First-principles data

Compound	Symmetry	Case	Functional	Remark	Substitution energy [eV]
Sr4As2Te	I4_1/amd, tetragonal	tin on the arsenic site (Sn_As), 1 of 8 replaced	MS0	doubtful: it includes the strain energy of another functional's geometry	2.59
Fe5CoPt4	Pmmm, orthorhombic	nickel on the cobalt site (Ni_Co), 1 of 4 replaced	r²SCAN+rVV10	doubtful: it includes the strain energy of another functional's geometry	-0.24
LaPd8In2	P-1, triclinic	nickel on the palladium site (Ni_Pd) (site 4 of 4), 1 of 24 replaced	HSE	doubtful: it includes the strain energy of another functional's geometry	1.21
Co2HfSi2	I4/mmm, tetragonal	aluminum on the silicon site (Al_Si), 1 of 10 replaced	MACE-MPA-0 (machine-learned potential)	-	1.07
Sn3Sb2Se6	P-31m	Al substituting for Sn (site 2 of 2), 1 in 9	GGA-PBEsol	-	-0.06
Ni6In2N	Fm-3m	Ge substituting for In, 1 in 8	GGA-PBEsol	-	-0.14
KB3H8	P21/m	Al substituting for B (4-fold site), 1 in 12	GGA-PBEsol	-	0.77
ordered In1.5Al0.5Se3	Cm, monoclinic	mercury on the indium site (Hg_In) (4-fold site), 1 of 12 replaced	PBEsol+D3(BJ)	doubtful: it includes the strain energy of another functional's geometry	1.66
AlB2-type hafnium diboride	P6/mmm, hexagonal	tungsten on the hafnium site (W_Hf), 1 of 8 replaced	DFT-LDA	-	2.66
Ta7Nb5	Cmmm, orthorhombic	molybdenum on the niobium site (Mo_Nb) (site 3 of 3), 1 of 10 replaced	r²SCAN+SOC	doubtful: it includes the strain energy of another functional's geometry	-0.27
In5Ga2As3Sb4	Cm, monoclinic	zinc on the gallium site (Zn_Ga) (next to 1 As and 3 Sb), 1 of 6 replaced	HSE	doubtful: it includes the strain energy of another functional's geometry	0.63
Li2LaYTe4	P2/m, monoclinic	zinc on the lithium site (Zn_Li) (site 2 of 2), 1 of 8 replaced	vdW-DF-cx	doubtful: it includes the strain energy of another functional's geometry	2.34